Computed values

formula, space group, method, remark, total magnetic moment per atom [μB per atom]
IrO(OH), "R3m, no. 160", r2SCAN+rVV10, -, 0.00
CsKCl, P4/nmm, r2SCAN+rVV10, -, 0.00
TiNbB4 (titanium niobium boride), "P6/mmm, no. 191", r2SCAN, -, 0.00
MgZr3Cu4, R-3m, PBE, -, 0.00
Re4CoSi (rhenium cobalt silicide), "I422, no. 97", r2SCAN, -, 0.00
Mg-Zr-Pt compound Mg2Zr7Pt, "P4/mmm, no. 123", r2SCAN, the magnetic order is undecided, 0.15
CaBr2·2H2O, "C2/m, no. 12", r2SCAN+D3, -, 0.00
Na3O(N3), "R-3m, no. 166", r2SCANh, -, 0.00
Li4Ni9Si3, R32, r2SCAN, -, 0.00
LiNi2FeO4 (lithium nickel iron oxide), "P4/mmm, no. 123", r2SCAN+U, -, 0.00
Li3CuWO5, P-1, r2SCAN, -, 0.00
PdCu3N (palladium copper nitride), "Pm-3m, no. 221", r2SCAN, -, 0.00
LiMoNS, "Cm, no. 8", r2SCAN+rVV10, -, 0.00
Na3Cd2IrO6, C2/m, PBE, -, 0.00
Cs2Rb5CuF9 (cesium rubidium copper fluoride), "C2/m, no. 12", r2SCAN, -, 0.00
UIrGe (uranium iridium germanide), "P-62m, no. 189", r2SCAN, -, 0.74
InGaSe3 (indium gallium selenide), "R3m, no. 160", r2SCAN+rVV10, -, 0.00
LiNi2N (lithium nickel nitride), "P4/mmm, no. 123", r2SCAN, the magnetic order is undecided, 0.33
TbRh2CuB2 (terbium rhodium copper boride), "Cmmm, no. 65", r2SCAN, 4f moments left out, 0.00
LiBaTaS4 (lithium barium tantalum sulfide), "I-4, no. 82", r2SCAN, -, 0.00
Sr2ZrCl8 (strontium zirconium chloride), "P-1, no. 2", r2SCAN+rVV10, -, 0.00
Ba2MgMoO6, Fm-3m, r2SCAN+rVV10, -, 0.00
AgReO4 (silver rhenium oxide), "I-42m, no. 121", r2SCAN, -, 0.00
Ca4MnO5, I4/mmm, r2SCAN+U, -, 0.00